Computed values

SiCO glass without hydrogen (carbon content 9 at.%, represented by Si<sub>42</sub>C<sub>10</sub>O<sub>64</sub>), one H2O molecule, lowest-energy site in one cell, centered 2.29 Å from the nearest atom of the pristine glass, shortest contact O–Si 1.96 Å by r²SCAN+rVV10 (remark: not checked against measurements; the glass is a bond-switching model; for the intact gas, which may also react with the glass) -> dissolution energy (referenced to the free gas, negative if favorable) -0.85 eV, change in zero-point energy on dissolution 0.12 eV
Ta (Im-3m), interstitial H atom (H<sub>i</sub>), energetically preferred site, H with 4 neighboring Ta, referenced to H<sub>2</sub> gas by r²SCAN+rVV10 on rescaled r²SCAN geometries -> dissolution energy neglecting zero-point vibrations -0.52 eV, solution energy with zero-point vibrational energy (ZPVE) evaluated at the r2SCAN level -0.41 eV